Q: What does r²SCAN give for rhombohedral Ca3Mg2Ni13 in R-3m, no. 166?
A: The lowest formation energy of an AB + BA antisite defect pair is 0.11 eV.

Q: What does r²SCAN give for alpha-quartz BeF2 in P3121?
A: The modulus of elasticity in shear is 25 GPa and the Young's modulus is 56 GPa.

Task: estimate the r²SCANh result for orthorhombic LaGaTe2 in Cmcm, no. 63.
Answer: calculated density 5.79 g/cc and decomposition energy (negative if stable) 42 meV per atom

Task: estimate the r²SCAN result for tetragonal Mn4Ni15Ga in P4/mmm, no. 123.
Answer: net spin moment 1.16 μB/atom

Task: estimate the r²SCAN result for monoclinic Li2C2O4 in P21/c, no. 14.
Answer: atomic volume 9.3 Å³ per atom

Q: What does r²SCAN+rVV10 give for monoclinic Ba6Bi13Se26 in Pm, no. 6?
A: The elongation of the Wulff polyhedron is 1.01, the flatness of the Wulff construction is 1.09, the relative area of the most exposed facet family in the Wulff construction is 16 %, the average surface energy γ_avg of the Wulff particle is 0.47 J m⁻², the formation energy of a 5 nm nanoparticle is -0.855 eV/atom and the degree of sphericity of the equilibrium crystal habit is 0.93.

Task: estimate the r²SCAN result for Ag2ZnSiTe3S in Cm.
Answer: calculated density 5.49 g/cc, decomposition energy (negative if stable) 77 meV per atom and E_coh 2.98 eV/atom

Q: What does r²SCAN give for orthorhombic Rb2SiSb2 in Ibam, no. 72?
A: The E_form is -0.42 eV/atom.

Q: What does r²SCAN+U+rVV10 give for triclinic Na2LiNi3O6 in P-1, no. 2?
A: The largest atom-resolved magnetic moment is 0.99 μ_B, the μ_0M_s is 0.00 T and the ferromagnetic stabilization energy relative to the lowest competing magnetic order is -4 meV per magnetic atom.

Q: What does r²SCAN give for Sr12BiCu12Sc11Se36 in C2/m?
A: The E_form is -1.63 eV/atom.

Task: estimate the r²SCAN+rVV10 result for triclinic AgP15 in P-1, no. 2.
Answer: calculated density 2.93 g/cc, decomposition energy (negative if stable) 6 meV per atom and E_coh 3.53 eV/atom

Task: estimate the r²SCAN result for rhombohedral ZnIn2SnO6 in R3, no. 146.
Answer: clamped-ion permittivity ε∞ computed with the r2SCAN functional 4.36